Relaxed structures from a DFT study of Fe on Si's site at the Si core of the Lomer edge dislocation in SiC (F-43m)

They can include metastable forms and reference structures, such as a clean host or a free molecule. Learned potentials proposed many of the starting structures, and made any amorphous part.

The defect in the dipole's cell (C280FeSi279, charge +2, net moment 2 μB), relaxed in r2SCAN:
560
Lattice="15.3561 -15.482 -1.5404 15.3562 15.482 1.5401 0 0 12.3218" pbc="T T T"
Si 15.313 -13.82 0
C 13.918 -12.652 0
C 16.972 -12.725 -0.001
Si 15.75 -9.399 -0.001
Si 18.833 -9.442 -0.001
Si 12.739 -9.322 0
Si 9.73 -9.213 0
C 20.433 -8.351 -0.001
C 14.278 -8.266 -0.001
C 17.317 -8.308 -0.002
C 8.187 -8.197 0
C 11.27 -8.208 0
Si 6.647 -5.171 -0.002
Si 9.726 -5.164 -0.004
Si 12.739 -5.076 -0.001
Si 15.737 -4.993 0
Si 18.823 -4.948 0
Si 21.967 -4.876 0
Si 25.12 -4.877 0
C 8.178 -4.166 -0.008
C 5.182 -4.059 0.001
C 11.193 -4.057 -0.001
C 14.164 -3.909 0.001
C 17.215 -3.861 0
C 20.339 -3.79 0
C 26.748 -3.79 0
C 23.543 -3.691 0
Si 7.054 -1.011 0.033
Si 9.351 -1.038 0.014
Si 4.174 -0.677 0.006
Si 12.205 -0.675 0.005
Si 1.122 -0.584 0.002
Si 15.254 -0.583 0.001
Si 18.357 -0.516 0
Si 28.731 -0.517 0
Si 21.551 -0.365 0
Si 25.536 -0.365 0
C 15.069 -14.906 1.54
Si 14.074 -11.565 1.54
Si 17.124 -11.63 1.54
C 18.762 -10.56 1.54
C 15.666 -10.49 1.54
C 12.677 -10.374 1.541
Si 8.187 -7.189 1.54
Si 11.272 -7.188 1.538
Si 14.29 -7.199 1.539
Si 17.329 -7.195 1.54
Si 20.436 -7.199 1.54
Si 23.544 -7.2 1.54
C 6.641 -6.175 1.539
C 9.729 -6.171 1.537
C 12.776 -6.118 1.539
C 15.789 -6.085 1.54
C 18.867 -6.075 1.54
C 21.988 -6.033 1.54
Si 8.188 -3.175 1.542
Si 5.246 -3.017 1.544
Si 11.131 -3.019 1.543
Si 14.047 -2.824 1.541
Si 17.1 -2.76 1.54
Si 20.258 -2.666 1.54
Si 26.829 -2.666 1.54
Si 23.543 -2.536 1.54
C 9.604 -2.052 1.542
C 6.77 -2.049 1.542
C 3.932 -1.758 1.54
C 12.445 -1.759 1.54
C 15.464 -1.671 1.54
C 18.559 -1.612 1.54
C 28.529 -1.612 1.54
C 21.772 -1.48 1.54
C 25.316 -1.48 1.54
Si 10.142 1.444 1.546
Si 3.049 1.601 1.542
Si 13.329 1.601 1.542
Si 16.419 1.662 1.541
Si 19.439 1.756 1.54
Si 27.649 1.757 1.54
Si 22.255 2.083 1.54
Si 24.833 2.083 1.54
C 8.185 2.415 1.542
C 4.786 2.658 1.541
C 11.592 2.658 1.541
C 14.761 2.758 1.54
C 17.815 2.83 1.54
C 20.701 3.047 1.54
C 26.387 3.047 1.54
C 23.544 3.321 1.54
Si 6.624 5.957 1.542
Si 9.753 5.955 1.542
Si 12.901 6.041 1.54
Si 15.982 6.083 1.54
Si 18.992 6.158 1.54
Si 22.002 6.268 1.54
C 8.188 7.115 1.54
C 11.298 7.131 1.54
C 14.416 7.176 1.54
C 17.455 7.216 1.54
C 20.461 7.273 1.54
Si 18.988 10.402 1.54
Si 12.907 10.533 1.54
Si 15.992 10.487 1.541
C 14.516 11.62 1.54
C 17.565 11.571 1.542
Si 6.245 1.456 1.554
Si 15.313 -13.82 3.08
C 13.918 -12.652 3.08
C 16.972 -12.725 3.08
Si 15.749 -9.398 3.081
Si 18.832 -9.442 3.081
Si 12.737 -9.32 3.08
Si 9.729 -9.211 3.08
C 20.433 -8.351 3.08
C 14.277 -8.265 3.081
C 17.317 -8.308 3.082
C 8.187 -8.195 3.08
C 11.267 -8.204 3.08
Si 6.648 -5.166 3.08
Si 9.727 -5.163 3.08
Si 12.739 -5.075 3.08
Si 15.736 -4.992 3.08
Si 18.823 -4.948 3.08
Si 21.967 -4.876 3.08
Si 25.12 -4.876 3.08
C 8.185 -4.175 3.08
C 5.179 -4.059 3.08
C 11.197 -4.06 3.08
C 14.164 -3.908 3.08
C 17.215 -3.861 3.08
C 20.339 -3.79 3.08
C 26.748 -3.79 3.08
C 23.544 -3.691 3.08
Si 7.041 -1.028 3.08
Si 9.342 -1.037 3.08
Si 4.176 -0.673 3.08
Si 12.204 -0.676 3.08
Si 1.122 -0.583 3.08
Si 15.254 -0.583 3.08
Si 18.357 -0.516 3.08
Si 28.73 -0.516 3.08
Si 21.552 -0.365 3.08
Si 25.536 -0.366 3.08
C 5.902 0.382 3.08
C 10.477 0.378 3.08
C 2.802 0.516 3.08
C 13.576 0.516 3.08
C 16.664 0.576 3.08
C 19.761 0.672 3.08
C 27.328 0.673 3.08
C 22.726 1.067 3.08
C 24.362 1.067 3.08
Si 8.189 3.592 3.08
Si 4.91 3.772 3.08
Si 11.467 3.768 3.08
Si 14.608 3.852 3.08
Si 17.658 3.916 3.08
Si 20.609 4.096 3.08
Si 26.479 4.097 3.08
Si 23.544 4.284 3.08
C 6.598 4.789 3.08
C 9.778 4.787 3.08
C 12.97 4.922 3.08
C 16.067 4.993 3.08
C 19.054 5.107 3.081
C 22.014 5.268 3.081
C 25.074 5.268 3.081
Si 11.295 8.282 3.08
Si 14.403 8.287 3.081
Si 17.441 8.283 3.08
Si 20.458 8.29 3.08
C 9.743 9.449 3.08
C 12.864 9.407 3.08
C 15.943 9.398 3.081
C 18.956 9.364 3.08
Si 14.631 12.722 3.08
Si 17.685 12.658 3.082
C 16.268 13.811 3.08
C 15.071 -14.906 4.62
Si 14.075 -11.565 4.62
Si 17.127 -11.633 4.621
C 18.768 -10.568 4.625
C 15.669 -10.492 4.621
C 12.678 -10.374 4.62
Si 8.187 -7.189 4.621
Si 11.272 -7.188 4.622
Si 14.29 -7.198 4.621
Si 17.329 -7.194 4.621
Si 20.437 -7.199 4.62
Si 23.544 -7.201 4.62
C 6.641 -6.175 4.621
C 9.728 -6.171 4.623
C 12.776 -6.118 4.621
C 15.789 -6.084 4.62
C 18.868 -6.075 4.62
C 21.988 -6.033 4.62
Si 8.188 -3.175 4.618
Si 5.246 -3.017 4.617
Si 11.13 -3.019 4.617
Si 14.047 -2.824 4.619
Si 17.1 -2.76 4.62
Si 20.258 -2.666 4.62
Si 26.829 -2.666 4.62
Si 23.543 -2.536 4.62
C 9.604 -2.052 4.619
C 6.77 -2.049 4.618
C 3.932 -1.758 4.62
C 12.445 -1.759 4.62
C 15.464 -1.671 4.62
C 18.559 -1.612 4.62
C 28.529 -1.612 4.62
C 21.772 -1.48 4.62
C 25.316 -1.48 4.62
Si 10.142 1.444 4.615
Si 6.245 1.455 4.606
Si 3.049 1.601 4.618
Si 13.329 1.601 4.619
Si 16.419 1.662 4.62
Si 19.439 1.756 4.62
Si 27.649 1.757 4.62
Si 22.255 2.083 4.62
Si 24.833 2.083 4.62
C 8.185 2.415 4.618
C 4.786 2.658 4.619
C 11.592 2.658 4.62
C 14.761 2.758 4.62
C 17.815 2.829 4.62
C 20.701 3.046 4.62
C 26.387 3.047 4.62
C 23.544 3.32 4.62
Si 6.623 5.957 4.618
Si 9.753 5.955 4.619
Si 12.902 6.041 4.62
Si 15.983 6.084 4.62
Si 18.993 6.159 4.62
Si 22.002 6.27 4.62
C 8.188 7.115 4.62
C 11.298 7.131 4.62
C 14.416 7.176 4.621
C 17.456 7.218 4.62
C 20.462 7.275 4.62
Si 18.993 10.407 4.62
Si 12.908 10.533 4.62
Si 15.995 10.49 4.62
C 14.517 11.621 4.62
C 17.568 11.575 4.62
Si 7.054 -1.011 6.127
Si 9.351 -1.038 6.146
Si 8.189 3.601 6.148
Si 15.318 -13.821 6.16
C 13.922 -12.653 6.161
C 16.982 -12.729 6.162
Si 15.751 -9.399 6.161
Si 18.834 -9.442 6.162
Si 12.739 -9.322 6.16
Si 9.73 -9.213 6.16
C 20.434 -8.352 6.161
C 14.278 -8.266 6.161
C 17.318 -8.308 6.161
C 8.187 -8.197 6.16
C 11.27 -8.208 6.16
Si 6.647 -5.171 6.162
Si 9.726 -5.164 6.165
Si 12.739 -5.076 6.161
Si 15.736 -4.993 6.16
Si 18.823 -4.948 6.16
Si 21.967 -4.876 6.16
Si 25.12 -4.877 6.16
C 8.178 -4.166 6.168
C 5.182 -4.059 6.159
C 11.192 -4.057 6.162
C 14.164 -3.909 6.16
C 17.215 -3.861 6.16
C 20.339 -3.79 6.161
C 26.748 -3.79 6.16
C 23.544 -3.691 6.16
Si 4.174 -0.677 6.154
Si 12.205 -0.675 6.156
Si 1.122 -0.585 6.159
Si 15.254 -0.583 6.159
Si 18.357 -0.516 6.16
Si 28.731 -0.517 6.16
Si 21.551 -0.365 6.16
Si 25.536 -0.366 6.16
C 5.912 0.39 6.155
C 10.471 0.383 6.16
C 2.807 0.516 6.161
C 13.573 0.517 6.16
C 16.663 0.577 6.161
C 19.761 0.672 6.161
C 27.328 0.673 6.16
C 22.726 1.067 6.16
C 24.363 1.067 6.16
Si 4.921 3.766 6.155
Si 11.466 3.767 6.158
Si 14.606 3.851 6.16
Si 17.657 3.916 6.16
Si 20.609 4.096 6.16
Si 26.479 4.097 6.16
Si 23.544 4.284 6.16
C 6.6 4.789 6.159
C 9.777 4.788 6.159
C 12.968 4.921 6.161
C 16.065 4.992 6.161
C 19.054 5.107 6.16
C 22.014 5.267 6.16
C 25.075 5.268 6.16
Si 11.294 8.281 6.16
Si 14.403 8.287 6.16
Si 17.441 8.283 6.161
Si 20.458 8.29 6.161
C 9.743 9.449 6.16
C 12.863 9.407 6.161
C 15.943 9.398 6.16
C 18.956 9.364 6.161
Si 14.631 12.722 6.16
Si 17.685 12.658 6.159
C 16.268 13.811 6.16
C 15.076 -14.905 7.701
Si 14.077 -11.565 7.701
Si 17.13 -11.633 7.701
C 18.771 -10.567 7.701
C 15.671 -10.493 7.701
C 12.68 -10.375 7.7
Si 8.188 -7.193 7.7
Si 11.275 -7.193 7.7
Si 14.291 -7.2 7.701
Si 17.329 -7.194 7.701
Si 20.437 -7.199 7.701
Si 23.544 -7.201 7.701
C 6.641 -6.18 7.701
C 9.732 -6.178 7.7
C 12.777 -6.12 7.701
C 15.789 -6.085 7.701
C 18.868 -6.075 7.701
C 21.989 -6.033 7.701
Si 8.202 -3.183 7.716
Si 5.22 -3.038 7.704
Si 11.14 -3.027 7.701
Si 14.052 -2.83 7.699
Si 17.101 -2.761 7.7
Si 20.258 -2.666 7.701
Si 26.828 -2.667 7.701
Si 23.543 -2.536 7.701
C 6.763 -2.042 7.682
C 9.601 -2.042 7.698
C 3.924 -1.768 7.693
C 12.445 -1.762 7.697
C 15.463 -1.671 7.7
C 18.558 -1.612 7.701
C 28.529 -1.612 7.701
C 21.771 -1.48 7.701
C 25.316 -1.48 7.701
Si 6.313 1.47 7.655
Si 10.121 1.456 7.684
Si 3.059 1.595 7.698
Si 13.32 1.603 7.696
Si 16.415 1.662 7.7
Si 19.438 1.756 7.7
Si 27.651 1.757 7.7
Si 22.255 2.083 7.701
Si 24.834 2.083 7.7
C 8.185 2.42 7.691
C 4.808 2.639 7.712
C 11.581 2.656 7.701
C 14.755 2.757 7.701
C 17.812 2.829 7.701
C 20.7 3.046 7.701
C 26.389 3.047 7.7
C 23.545 3.321 7.701
Si 6.625 5.957 7.699
Si 9.751 5.954 7.699
Si 12.9 6.041 7.701
Si 15.981 6.083 7.701
Si 18.992 6.158 7.7
Si 22.002 6.268 7.7
C 8.188 7.115 7.7
C 11.297 7.13 7.701
C 14.415 7.176 7.701
C 17.454 7.216 7.7
C 20.461 7.272 7.7
Si 18.988 10.402 7.701
Si 12.906 10.533 7.701
Si 15.992 10.487 7.699
C 14.516 11.62 7.7
C 17.565 11.571 7.698
Si 15.318 -13.821 9.242
C 13.922 -12.653 9.241
C 16.983 -12.729 9.239
Si 15.751 -9.399 9.241
Si 18.834 -9.442 9.24
Si 12.74 -9.323 9.241
Si 9.73 -9.214 9.241
C 20.434 -8.352 9.241
C 14.279 -8.267 9.241
C 17.318 -8.308 9.24
C 8.187 -8.198 9.241
C 11.27 -8.208 9.241
Si 6.646 -5.179 9.241
Si 9.731 -5.177 9.241
Si 12.741 -5.08 9.241
Si 15.737 -4.993 9.241
Si 18.824 -4.948 9.241
Si 21.967 -4.876 9.241
Si 25.119 -4.877 9.241
C 8.185 -4.182 9.241
C 5.179 -4.066 9.241
C 11.194 -4.06 9.241
C 14.164 -3.909 9.241
C 17.215 -3.861 9.241
C 20.339 -3.79 9.241
C 26.748 -3.791 9.241
C 23.543 -3.691 9.241
Fe 6.95 -1.087 9.241
Si 9.401 -1.085 9.241
Si 4.147 -0.73 9.241
Si 12.222 -0.705 9.241
Si 1.118 -0.593 9.241
Si 15.254 -0.588 9.241
Si 18.356 -0.517 9.241
Si 28.73 -0.518 9.241
Si 21.551 -0.366 9.241
Si 25.536 -0.366 9.241
C 5.931 0.376 9.241
C 10.39 0.404 9.241
C 2.824 0.513 9.241
C 13.554 0.523 9.241
C 16.657 0.578 9.241
C 19.759 0.673 9.241
C 27.33 0.673 9.241
C 22.726 1.068 9.241
C 24.363 1.068 9.241
Si 8.187 3.601 9.241
Si 4.923 3.767 9.241
Si 11.463 3.766 9.241
Si 14.604 3.851 9.241
Si 17.656 3.916 9.241
Si 20.608 4.096 9.241
Si 26.48 4.097 9.241
Si 23.544 4.283 9.241
C 6.602 4.789 9.241
C 9.774 4.785 9.241
C 12.966 4.92 9.241
C 16.064 4.991 9.241
C 19.053 5.106 9.241
C 22.013 5.267 9.241
C 25.075 5.267 9.241
Si 11.294 8.281 9.241
Si 14.402 8.287 9.241
Si 17.439 8.28 9.24
Si 20.456 8.286 9.24
C 9.742 9.448 9.241
C 12.863 9.406 9.241
C 15.942 9.397 9.241
C 18.954 9.361 9.24
Si 17.673 12.646 9.236
Si 14.628 12.719 9.24
C 16.267 13.81 9.24
C 15.071 -14.906 10.781
Si 14.076 -11.565 10.781
Si 17.127 -11.633 10.781
C 18.768 -10.568 10.776
C 15.669 -10.492 10.78
C 12.679 -10.375 10.781
Si 8.188 -7.193 10.782
Si 11.275 -7.193 10.782
Si 14.291 -7.2 10.781
Si 17.329 -7.194 10.781
Si 20.437 -7.199 10.781
Si 23.544 -7.201 10.782
C 6.641 -6.18 10.781
C 9.732 -6.178 10.782
C 12.777 -6.12 10.781
C 15.789 -6.085 10.781
C 18.868 -6.075 10.781
C 21.988 -6.033 10.781
Si 8.202 -3.183 10.766
Si 5.22 -3.038 10.779
Si 11.14 -3.027 10.781
Si 14.052 -2.83 10.783
Si 17.101 -2.761 10.781
Si 20.258 -2.666 10.781
Si 26.828 -2.667 10.781
Si 23.543 -2.536 10.781
C 6.763 -2.042 10.8
C 9.601 -2.042 10.784
C 3.925 -1.768 10.789
C 12.445 -1.762 10.785
C 15.463 -1.671 10.782
C 18.558 -1.612 10.781
C 28.529 -1.612 10.781
C 21.771 -1.48 10.781
C 25.316 -1.48 10.781
Si 6.313 1.47 10.827
Si 10.121 1.456 10.798
Si 3.059 1.595 10.784
Si 13.32 1.603 10.786
Si 16.415 1.662 10.782
Si 19.438 1.756 10.781
Si 27.651 1.757 10.781
Si 22.255 2.083 10.781
Si 24.834 2.083 10.781
C 8.185 2.42 10.791
C 4.808 2.639 10.77
C 11.581 2.656 10.781
C 14.755 2.757 10.781
C 17.812 2.829 10.781
C 20.7 3.046 10.781
C 26.389 3.047 10.781
C 23.545 3.321 10.781
Si 6.625 5.957 10.783
Si 9.751 5.954 10.783
Si 12.9 6.041 10.781
Si 15.981 6.083 10.781
Si 18.992 6.157 10.781
Si 22.002 6.268 10.781
C 8.188 7.115 10.782
C 11.297 7.13 10.781
C 14.415 7.176 10.781
C 17.454 7.216 10.781
C 20.46 7.272 10.781
Si 18.986 10.396 10.781
Si 12.906 10.532 10.781
Si 15.991 10.486 10.781
C 14.515 11.62 10.781
C 17.566 11.571 10.781
C 5.912 0.39 12.327
C 10.471 0.383 12.323
C 2.807 0.516 12.322
C 13.573 0.518 12.322
C 16.663 0.577 12.321
C 19.761 0.672 12.321
C 27.328 0.673 12.321
C 22.726 1.068 12.321
C 24.363 1.068 12.321
Si 8.189 3.601 12.334
Si 4.921 3.766 12.327
Si 11.466 3.767 12.324
Si 14.606 3.851 12.322
Si 17.657 3.916 12.322
Si 20.609 4.096 12.322
Si 26.48 4.097 12.322
Si 23.544 4.283 12.322
C 6.6 4.789 12.323
C 9.777 4.788 12.323
C 12.968 4.921 12.321
C 16.065 4.992 12.321
C 19.053 5.106 12.322
C 22.013 5.267 12.322
C 25.075 5.268 12.322
Si 11.294 8.281 12.322
Si 14.402 8.287 12.322
Si 17.439 8.28 12.322
Si 20.456 8.286 12.322
C 9.742 9.449 12.322
C 12.863 9.407 12.322
C 15.942 9.397 12.322
C 18.954 9.361 12.322
Si 17.673 12.646 12.326
Si 14.628 12.719 12.322
C 16.267 13.81 12.322
